First-principles data

RbZrP2Se7 (space group C2) by r²SCAN+rVV10 -> formation energy per atom -0.7 eV atom⁻¹
Nb2CuGa3 (space group P63/mmc) by r2SCAN meta-GGA -> formation energy per atom -0.4 eV atom⁻¹
SrNiF5 (space group P21/c) by r²SCAN+U -> formation energy per atom -2.9 eV atom⁻¹
Ba7RhAu3 (space group Cm) by r2SCAN meta-GGA -> formation energy per atom -0.5 eV atom⁻¹
Sc3GeS2 (space group P-3m1) by r2SCAN meta-GGA -> formation energy per atom -1.7 eV atom⁻¹
NaCrGeS3 (space group P21/m) by r²SCAN+rVV10 -> formation energy per atom -0.9 eV atom⁻¹
Na3LiH4 (space group Cmmm) by r2SCAN meta-GGA -> formation energy per atom -0.3 eV atom⁻¹
LiBiMnCl6 (space group P-31c) by r²SCAN+U+rVV10 -> formation energy per atom -1.5 eV atom⁻¹